Calculated properties

## hexagonal close-packed lutecium
SCAN results
spin moment of Lu: 0.20 μB